DFT results

Q: What does r2SCAN give for a dilute Ge impurity in FePd2 (space group I4/mmm) (remark: it replaces Fe)?
A: The E_sol at the solubility limit is 0.34 eV and the volume change of the host lattice is 2.3 Å³ per solute atom.

Task: estimate the r²SCAN with HSE06 band edges result for a P monovacancy in cubic aluminum monophosphide (in the growth limit that most favours this defect).
Answer: defect formation energy ΔHD,q (q = +3, EF = EV) 0.56 eV, defect formation energy ΔHD,q (q = +2, EF = EV) 1.01 eV, defect formation energy ΔHD,q (q = +1, EF = EV) 1.46 eV, defect formation energy ΔHD,q (q = 0, EF = EV) 3.26 eV, defect formation energy ΔHD,q (q = -1, EF = EV) 5.19 eV and defect formation energy ΔHD,q (q = -2, EF = EV) 8.02 eV

Task: estimate the r2SCAN result for the (10-1) surface plane of GdBiO4 (space group P21/c) (terminated by a half layer of O over 2 O, a half layer of O and Bi, from the bulk band edges).
Answer: E_vac − E_CBM 5.75 eV

Q: What does r2SCAN give for the (101) surface plane of UPd2Ge2 (space group I4/mmm) (terminated by Pd over Ge)?
A: The work function φ is 4.73 eV.

Task: estimate the r²SCAN with HSE06 band edges result for N substituting for O in RbYO2 (space group R-3m).
Answer: zero-phonon line (ZPL) for electron capture at q = 0 2.68 eV, Franck–Condon relaxation energy on electron trapping by the 0 charge state 1.02 eV, average vibrational quantum for electron capture by a centre of charge 0 44 meV, lower bound on the Huang–Rhys factor S for electron capture in charge state 0 23.1, classical electron capture barrier for charge state 0 0.67 eV and PL peak position for radiative electron capture by the 0 charge state 1.66 eV

Q: What does r²SCAN+U give for the (010) surface plane of BaV2(P2O7)2 (space group P-1) (terminated by a half layer of Ba over O)?
A: The mean in-plane tensile surface stress is 0.1 N/m.

Task: estimate the HSE06 result for P substituting for Si in CsSmSiS4 (space group P212121) (remark: 4f levels left out).
Answer: (1+/1-) level relative to the valence band maximum 2.78 eV and (1+/1-) level's depth below the conduction band minimum 1.04 eV

Task: estimate the r2SCAN result for SrGeO3 (space group P-1).
Answer: E above hull 0.0 meV per atom, E_coh 5.36 eV per atom and ρ 4.59 g/cm^3
In the lab, it shows a density of 4.47 g/cm³ (triclinic, direct density measurement).

Task: estimate the r²SCAN with HSE06 band edges result for Si on P's site in BeSiP2 (space group I-42d).
Answer: (0/1-) level relative to the valence band maximum 0.86 eV and (0/1-) level's depth below the conduction band minimum 1.01 eV

Q: What does r²SCAN with HSE06 band edges give for La substituting for Ba in dibarium germanate (space group P21/c) (crystallographic site 4e, x/a = 0.04, y/b = -0.0, z/c = 0.3)?
A: The (1+/1-) level relative to the valence band maximum is 4.33 eV and the (1+/1-) level's depth below the conduction band minimum is 1.49 eV.

Q: What does r²SCAN with HSE06 band edges give for Br substituting for Se in LiGeSe2 (space group P-1) (2i position, fractional coordinates 0.26, 0.66, 0.07) (remark: further charges may be stable)?
A: The (1+/1-) level relative to the valence band maximum is 1.37 eV and the (1+/1-) level's depth below the conduction band minimum is 0.69 eV.

Q: What does r2SCAN give for the (130) surface plane of Fe5Co (space group Cmmm) (terminated by a half layer of Fe2Co over 3 Fe)?
A: The mean in-plane tensile surface stress is 2.3 N/m.

Task: estimate the r²SCAN with HSE06 band edges result for C substituting for P in RuAsP (space group Pmn21) (in the growth limit that most favours this defect) (remark: further charges may be stable).
Answer: E_form (EF at midgap) 3.09 eV

Task: estimate the r²SCAN+rVV10 result for the (210) surface plane of ordered AlSb0.75As0.25 (space group P-43m) (terminated by a half layer of Al over 2 Sb, from the bulk band edges).
Answer: ionization potential 5.12 eV

Q: What does r²SCAN with HSE06 band edges give for Dy substituting for In in ordered In0.5Ga1.5O3 (space group P-1)?
A: The zero-phonon line (ZPL) for electron capture at q = +1 is 3.00 eV, the Franck–Condon relaxation energy on electron trapping by the +1 charge state is 1.15 eV, the average vibrational quantum for electron capture by a centre of charge +1 is 54 meV, the lower bound on the Huang–Rhys factor S for electron capture in charge state +1 is 21.3, the classical electron capture barrier for charge state +1 is 0.74 eV and the PL peak position for radiative electron capture by the +1 charge state is 1.85 eV.

Q: What does r2SCAN give for a dilute Ga impurity in LuPt2Si (space group Pnma) (remark: it replaces Si; with a chemical potential of -1.17 eV for the replaced atom)?
A: The impurity solution energy relative to its pure element is -0.78 eV.